Simulation summary

* amorphous InGaZnO4 with a low mass density of 5.53 g cm⁻³, O atom (bonded to 1 In and 3 Zn; 3.32 Å from the defect) at interstitial H (charge +1; as a hydroxyl; nearest metals In at 2.6 Å, In at 2.6 Å, Zn at 2.8 Å, Ga at 3.0 Å and Ga at 3.0 Å): r²SCAN (remark: not checked against measurements; a learned potential made the glass; without the cell's charged background, about 0.2 eV higher per unit of positive charge; with the core hole its sign may differ) initial-state ΔBE(O 1s) vs. the O mean in the defect-free film 0.22 eV, O 1s binding energy shift without final-state effects, relative to the same atom in the absence of the defect 0.11 eV
* amorphous InGaZnO_x (In/Ga/Zn molar ratio 5/1/3), O atom (bonded to 4 In; 3.93 Å from the defect) at interstitial H (charge +1; as a hydroxyl; nearest metals In at 2.6 Å, Zn at 2.6 Å, In at 2.6 Å, In at 2.6 Å and In at 2.7 Å): r²SCAN (remark: not checked against measurements; a learned potential made the glass; without the cell's charged background, about 0.2 eV higher per unit of positive charge; with the core hole its sign may differ) initial-state ΔBE(O 1s) vs. the O mean in the defect-free film -0.05 eV, O 1s binding energy shift without final-state effects, relative to the same atom in the absence of the defect 0.11 eV
* amorphous In-Ga-Zn oxide (In:Ga:Zn = 2:1:1), O atom (bonded to 2 Ga and 1 Zn; 3.63 Å from the defect) at interstitial H (charge -1; as a hydroxyl; nearest metals In at 2.6 Å, In at 2.6 Å, Ga at 2.6 Å, In at 3.0 Å and In at 3.1 Å): r²SCAN (remark: not checked against measurements; a learned potential made the glass; it may ionize in a larger cell; metals trap two of the electrons, and in HSE06 such forms are almost never as stable as charge +1; includes a lasting rearrangement of the glass; without the cell's charged background, about 0.2 eV higher per unit of positive charge; with the core hole its sign may differ) initial-state ΔBE(O 1s) vs. the O mean in the defect-free film -0.01 eV, O 1s binding energy shift without final-state effects, relative to the same atom in the absence of the defect -0.09 eV
* amorphous In-Zn oxide (In:Zn = 1:5), O atom (bonded to 4 Zn; 3.12 Å from the defect) at an O vacancy holding one H (charge +1; as H on metal; the missing O was bonded to 4 Zn; nearest metals Zn at 1.9 Å, Zn at 2.0 Å, Zn at 2.0 Å, Zn at 2.8 Å and Zn at 3.1 Å): r²SCAN (remark: not checked against measurements; a learned potential made the glass; without the cell's charged background, about 0.2 eV higher per unit of positive charge; with the core hole its sign may differ) initial-state ΔBE(O 1s) vs. the O mean in the defect-free film 0.24 eV, O 1s binding energy shift without final-state effects, relative to the same atom in the absence of the defect -0.05 eV